When the initial uptake of tricarbonyl(1,3-cyclohexadiene)ruthenium after the inhibitor (dimethylamino)trimethylsilane (100 Pa; a layer with a one-molecule gap in each cell wherever it stays, which leaves SiOCH with none) on bare Ru(0001) versus methylated amorphous SiO2 (a model of SiOCH), with 2.8 Si-CH3 and 1.4 OH per nm² (precursor at 10 Pa) is calculated with transition-state theory on r2SCAN+rVV10 (no better than guessing on published processes) (remark: this method missed its lab check on sticking probabilities; first steps on ideal surfaces, not a film's selectivity; one patch of a glass that a learned potential made; the limits are for a further step that takes 1 s or no time; the slab may have a lower form; this approach missed its lab check on selectivity; uptake on Ru(0001) may be too high), the lower bound on log10 of the ratio of uptake rates, Ru(0001) to SiOCH, at 150 °C is 14.6, the lower bound on log10 of the ratio of uptake rates, Ru(0001) to SiOCH, at 250 °C is 13.1, the lower bound on log10 of the ratio of uptake rates, Ru(0001) to SiOCH, at 350 °C is 12.0, the upper limit of the log10 uptake-rate ratio Ru(0001)/SiOCH at 150 °C is 15.6, the upper limit of the log10 uptake-rate ratio Ru(0001)/SiOCH at 250 °C is 15.1 and the upper limit of the log10 uptake-rate ratio Ru(0001)/SiOCH at 350 °C is 13.5.